Simulation summary

| Crystal | Space group | System | Functional | Result |
|---|---|---|---|---|
| MoReS3Te | P3m1 | - | PBE+D3(BJ) | near-Fermi-level density of states (DOS, window half-width ≈ 0.4 eV) 0.320 states/eV per atom |
| Sb4Se3Te3 | Pm | sheet, 2 layers | PBE+D3(BJ) | mean nearest-neighbour (NN) spacing 2.771 Å; separation of the outermost nuclei along the surface normal 24.23 Å; average interlayer spacing 12.39 Å |
| monoclinic Mg$_2$GeSiN$_4$ | P2$_1$ | aluminum incorporated on the magnesium sublattice (site 1 of 2), sublattice concentration 1/8 | r²SCAN+D3(BJ) | calculated largest energy gap near the Fermi level 3.722 eV; calculated electronic gap between occupied and empty levels 0.000 eV |
| antifluorite diberyllium boride | Fm$\bar{3}$m | nickel incorporated on the beryllium sublattice, sublattice concentration 1/32 | PBE | lattice parameter a 4.584 Å; ⟨d⟩ from the doped site to its 4 NNs 1.962 Å; per-atom volume change ΔV/V$_0$ 0.923 % |